DFT results

The (001) surface of Hf2Ti2N3 [C2/m] (15.2 Å film) was studied in optB88-vdW, where its near-Fermi-level density of states (DOS, window half-width ≈ 0.2 eV) equals 0.573 states/eV per atom. A (100) slab of YHfSb (about 8 Å thick (on the ordered crystal's own axes)) was studied in DFT-r2SCAN, where its near-Fermi-level density of states (DOS, window half-width ≈ 0.2 eV) equals 1.075 states/eV per atom.